{"compound": "monoclinic HfO2", "space_group": "P21/c, monoclinic", "system": "Ir interstitial defect (Ir(i)), net spin 1 μB at charge +2 and 0 μB at charge +1", "method": "r²SCAN", "remark": "such values missed their lab check", "free-to-bound emission linewidth at 0 K (electron capture in charge state +2) [eV]": 0.49}